DFT results

Compound & Space group & Theory & Remark & Result \\
\hline
NaLiCe$_2$Br$_8$ & P2/m & r2SCAN+U & - & m$_e$* along b 9.7 m0 \\
Cs$_4$Ga$_2$S$_5$ & P-1 & r2SCAN+rVV10 shifted to the HSE06 gap & - & refractive index at 589 nm for light polarized at 38° to b 2.00; n (λ = 589 nm, E at 28° to a) 2.04; refractive index at 37° from [001] at a wavelength of 589 nm 2.11 \\
CoGa$_2$Al$_6$ & Immm & DFT (r2SCAN) & - & single-crystal elastic constant C44 69.5 GPa; single-crystal elastic constant C55 21.3 GPa; single-crystal elastic constant C66 75.5 GPa \\
Li2CuZnF8 & Cmmm & hybrid DFT (HSE06) & - & calculated bandgap energy 0.2 eV \\
Cs3SrSn2Br9 & P-3m1 & hybrid DFT (HSE06) & - & calculated bandgap energy 2.6 eV \\
FeRh4Zn2Sn & P4/mmm & DFT (r2SCAN) & - & ε′(633 nm) 5.9; ε$_2$ at 633 nm 24 \\
BaAgMnSe$_3$ & P2$_1$/m & DFT (r2SCAN) & - & Ag 4d PDOS at E$_F$ (states/eV/Ag atom) 0.084; Ba 5d PDOS at E$_F$ (states/eV/Ba atom) 0.063; Mn 3d PDOS at E$_F$ (states/eV/Mn atom) 0.21; Se 4p PDOS at E$_F$ (states/eV/Se atom) 0.36 \\
C6H8Mn3O10P2 & P21/c & hybrid DFT (HSE06) & - & calculated bandgap energy 4.5 eV \\
LaGaSe$_2$ & Pm & r2SCAN+rVV10 & - & mean Bader atomic volume of lanthanum 21.2 Å3; mean Bader atomic volume of gallium 18.4 Å3; mean Bader atomic volume of selenium 29.4 Å3 \\
La$_3$Ni$_7$Ga$_2$ & R-3m & DFT (r2SCAN) & - & ρ × λ (worst axis) 30.6 ×10⁻¹⁶ Ω m² \\
Ca$_2$CoCu$_3$Ge$_4$ & P-4m2 & DFT (r2SCAN) & - & main component V$_{zz}$ of the EFG tensor at Ca 0.81 ×10²¹ V/m²; η of the EFG at Ca 0.54; magnitude of C$_Q$(Ca) 0.797 MHz; maximum calcium nuclear quadrupole resonance (NQR) frequency 0.165 MHz; main component V$_{zz}$ of the EFG tensor at Co -1.63 ×10²¹ V/m²; η of the EFG at Co 0.00 \\
C15H12N4S & P-1 & r2SCAN+rVV10 & - & number of electrons in occupied 3p states per S atom 4.4; centre of gravity of the occupied S 3p states with respect to the top of the valence band -1.35 eV \\
calcium metaphosphate & P2$_1$/c & DFT (r2SCAN) & - & electron effective mass m* 0.56 m0 \\
oxide argyrodite Li$_6$O(PO$_4$)Br & - & hybrid DFT (HSE06) & - & calculated bandgap energy 7.1 eV \\
CaYAgTe3 & Pnma & r2SCAN+rVV10 & - & ΔE$_f$ -1.4 eV per atom \\
Ca$_2$RhAl$_3$ & P6$_3$/mmc & DFT (r2SCAN) & metallic, and in good metals electrons carry most of the heat & Pugh's ratio B/G 1.48; compressional wave velocity 6.27 km/s; transverse sound velocity 3.74 km/s; Debye velocity 4.14 km/s; Θ$_D$ 457 K; glass limit of κ$_{lat}$ 1.1 W m-1 K-1 \\
Ca$_3$SnBr$_8$ & R-3m & r2SCAN+rVV10 shifted to the HSE06 gap & - & optical absorption edge at 1 μm⁻¹ (direct transitions only) 3.31 eV; calculated absorption onset energy minus bandgap 0.26 eV; optical absorption edge at 10 μm⁻¹ (direct transitions only) 4.23 eV; α at 589 nm (direct transitions only) 0.00 per μm; theoretical maximum power conversion efficiency of a 0.5 μm thick solar cell from direct absorption 1.7 % \\
Fe$_2$P$_2$O$_7$·2H$_2$O & P2$_1$/c & r2SCAN+U & - & single-crystal elastic constant C11 140 GPa; single-crystal elastic constant C12 41.4 GPa; single-crystal elastic constant C13 35.5 GPa; single-crystal elastic constant C22 87.6 GPa; single-crystal elastic constant C23 45.9 GPa; single-crystal elastic constant C33 118 GPa \\
CoSc$_6$Br$_{10}$ & P-1 & r2SCAN+rVV10 & - & volume 26 Å^3/atom \\
Ra$_3$CaAm$_2$O$_9$ & P-3m1 & r2SCAN shifted to the HSE06 gap & - & refractive index extrapolated to infinite wavelength 2.13; high-frequency dielectric constant ε$_∞$ 4.54; n(589 nm) 2.21; long-wavelength birefringence 0.001; birefringence at a wavelength of 589 nm 0.005; Abbe value 17 \\
AlTa3(PO4)6 & R3 & r2SCAN shifted to the HSE06 gap & - & refractive index extrapolated to infinite wavelength 1.70; high-frequency dielectric constant ε$_∞$ 2.90; n(589 nm) 1.73; long-wavelength birefringence 0.010; birefringence at a wavelength of 589 nm 0.011; Abbe value 37 \\
Ir$_2$SnSi$_2$ & I4/mmm & DFT (r2SCAN) & - & calculated bandgap energy 0.0 eV \\
LaAlH$_6$ & R-3m & DFT (r2SCAN) & - & Pugh's ratio B/G 1.46; compressional wave velocity 5.98 km/s; transverse sound velocity 3.58 km/s; Debye velocity 3.96 km/s; Θ$_D$ 553 K; glass limit of κ$_{lat}$ 1.6 W m-1 K-1 \\
Ba$_3$SrU$_2$O$_9$ & C2 & hybrid DFT (HSE06) & - & calculated minimum direct band gap 3.90 eV \\
Ca$_2$BN$_2$ & I4/mmm & DFT (r2SCAN) & - & ΔE$_f$ -1.1 eV per atom \\
YB$_2$C$_2$ & I4/mcm & DFT (r2SCAN) & - & Y 4d PDOS at E$_F$ (states/eV/Y atom) 0.43; B 2p PDOS at E$_F$ (states/eV/B atom) 0.090; C 2p PDOS at E$_F$ (states/eV/C atom) 0.046 \\
Na$_3$Ba$_3$Bi$_2$As & P-62m & r2SCAN+rVV10 shifted to the HSE06 gap & - & refractive index at 589 nm (E ⊥ c) 3.97; n$_c$(589 nm) 3.46 \\
MgHf5N6 & C2/m & DFT (r2SCAN) & - & Hf 5d PDOS at E$_F$ (states/eV/Hf atom) 0.42; N 2p PDOS at E$_F$ (states/eV/N atom) 0.088 \\
SrMn$_2$P$_2$ & I4/mmm & DFT (r2SCAN) & - & single-crystal elastic constant C11 134 GPa; single-crystal elastic constant C12 18.8 GPa; single-crystal elastic constant C13 29.4 GPa; single-crystal elastic constant C33 84.9 GPa; single-crystal elastic constant C44 15.8 GPa; single-crystal elastic constant C66 42.1 GPa \\
Mg2Zr2Rh3 & R-3m & DFT (r2SCAN) & - & ε′(633 nm) 0.61; ε$_2$ at 633 nm 19 \\
Y$_2$ScPtAu$_2$In$_3$ & Amm2 & DFT (r2SCAN) & - & ε′(633 nm) 2.6; ε$_2$ at 633 nm 22 \\
Ca$_2$La$_3$Ru & Immm & DFT (r2SCAN) & - & bare plasma frequency ω$_{pl}$ 2.34 eV; RMS Fermi velocity 2.50 ×10⁵ m/s; resistivity–mean free path product (ρλ) 25.2 ×10⁻¹⁶ Ω m²; minimum plasma frequency 1.93 eV; maximum plasma frequency 2.62 eV; resistivity × MFP along the best axis 20.8 ×10⁻¹⁶ Ω m² \\